First-principles data

PBEsol+DMFT at 1200 K with a fixed double counting, paramagnetic predicts that YCo5 (P6/mmm) (double counting: fixed, kelvin: 1200) has a charge gap of the paramagnetic DMFT solution of 0.0 eV, a DMFT mass enhancement 1/Z of 2.04, a Sommerfeld coefficient γ per formula unit from DMFT of 79.7 mJ/(mol K²), a largest long-lived local moment along one axis in paramagnetic DMFT of 0.98 μ_B and a highest DMFT-calculated instantaneous local moment along the quantization axis of 1.61 μ_B.

HSE06 gives gamma-LiFeO2 (I41/amd) a largest local moment of 4.00 μ_B, a magnetization of 0.00 T and an E(lowest non-FM order) − E(FM) of -153 meV per magnetic atom. As measured, it has an ordered moment of 4.5 μB (tetragonal, for Fe, 77 K).